formula & space group & case & functional & remark & result & observed \\
\hline
Fe$_3$Co$_2$As$_4$ & P4$_2$/m, No. 84 & - & a learned potential, on slabs that it relaxed and DFT didn't & - & area-weighted surface energy of the Wulff shape (MLIP-relaxed slabs, no DFT relaxation) 1.06 J/m^2; area fraction of the dominant facet family in the Wulff shape (MLIP-relaxed slabs, no DFT relaxation) 47 %; Wulff shape flatness (MLIP-relaxed slabs, no DFT relaxation) 1; elongation of the equilibrium crystal shape from slabs relaxed with a machine-learned potential rather than DFT 1.28; ECS sphericity from MLFF-relaxed slabs without DFT relaxation 0.91 & - \\
Sr$_2$Si$_3$O$_8$ & P2$_1$/c, No. 14 & - & r2SCAN meta-GGA & - & theoretical density 3.25 g/cm3; energy above the lowest-energy combination of other phases 74 meV atom⁻¹; atomization energy per atom 6.24 eV/atom & - \\
Sc3CuZn2N & Fd-3m & - & r2SCAN meta-GGA & - & V/N 15 Å3/atom & - \\
YOsIr & Amm2 & (110) surface & r2SCAN meta-GGA & - & surface energy γ 2.3 J/m^2 & - \\
Sc$_3$Hf$_4$N$_8$ & C2/m, No. 12 & - & r2SCAN meta-GGA & - & formation energy -2.0 eV/atom & - \\
Ba$_5$NiBi$_2$ & Pbam, No. 55 & - & r2SCAN meta-GGA & the magnetic order is undecided & maximum atomic magnetic moment μ$_{max}$ 0.13 μ_B; μ$_{0M}$ 0.03 T; unsigned degree of spin polarisation at E$_F$ 48 % & - \\
AuHf$_3$N$_2$ & P6$_3$/mmc, No. 194 & - & r2SCAN meta-GGA & - & magnetic moment 0.0 Bohr magnetons per atom & - \\
Mn$_7$C$_3$ & Pnma, No. 62 & - & r2SCAN meta-GGA & - & theoretical density 6.83 g/cm3; energy above the lowest-energy combination of other phases 86 meV atom⁻¹; atomization energy per atom 4.54 eV/atom; DOS at E$_F$ 0.51 per eV per atom & density 7.35 g/cm³ (X-ray density) \\
Sm2RuGe & Amm2 & - & r2SCAN meta-GGA & - & theoretical density 8.47 g/cm3; energy above the lowest-energy combination of other phases 50 meV atom⁻¹; DOS at E$_F$ 0.39 per eV per atom & - \\
SrPb2S3 & Immm & (011) surface & r2SCAN+rVV10 & - & surface energy γ 0.6 J/m^2 & - \\
La$_3$AlN & P6$_3$/mmc, No. 194 & (10$\bar{1}$0) face & r2SCAN meta-GGA & - & surface energy γ 0.9 J/m^2 & - \\
KC$_2$Sb & Cmcm, No. 63 & - & r2SCAN meta-GGA & - & bulk modulus B 47 GPa & - \\